{"formula": "Sc5InN6", "sg": "C2/m", "case": "-1% biaxial strain in the (100) plane", "xc": "WC", "calculated minimum vertical band gap [eV]": 1.131}
{"formula": "β-molybdenum disilicide", "sg": "No. 180", "xc": "DFT-PBEsol", "remark": "doubtful: the gap is so narrow that the bands may be crossed or inverted", "calculated minimum vertical band gap [eV]": 0.503}
{"formula": "ordered Mg₀.₄Zn₀.₆O", "sg": "No. 8", "case": "-2.4% biaxial strain in the (001) plane", "xc": "DFT-r2SCAN", "a [Å]": 10.42, "length of lattice vector b [Å]": 3.155, "length of lattice vector c [Å]": 7.934, "D_calc [g/cc]": 4.644, "⟨dNN⟩ [Å]": 1.955, "min. O–1NN distance [Å]": 1.946}
{"formula": "ordered W₀.₅Mo₀.₅CoAl₂", "sg": "No. 25", "case": "-1% biaxial strain in the (001) plane", "xc": "DFT-PBE", "remark": "not the ground state", "distance from cobalt to the furthest atom in its first coordination sphere [Å]": 2.957, "strain component in the direction normal to (001) [%]": 0.929}
{"formula": "BaMnSn₂", "sg": "No. 139", "xc": "PET-OMat-S (machine-learned potential)", "B0 [GPa]": 31}
{"formula": "In3ScO6", "sg": "R3", "xc": "DFT-PBEsol", "electron effective mass m* [m0]": 0.27}
{"formula": "Nb₂Ru₅Ti₃", "sg": "No. 10", "case": "+0.8% uniaxial strain along [100]", "xc": "MACE-MPA-0 (machine-learned potential)", "average volume per atom [A^3/atom]": 15.2}
{"formula": "Ag₂Co₃Cu", "sg": "No. 156", "case": "+1.6% biaxial strain in the (0001) plane", "xc": "DFT-PBE", "a [Å]": 2.715, "length of lattice vector c [Å]": 25.89, "D_calc [g/cc]": 9.165, "⟨dNN⟩ [Å]": 2.576, "min. Ag–1NN distance [Å]": 2.715, "distance from silver to the furthest atom in its first coordination sphere [Å]": 2.794}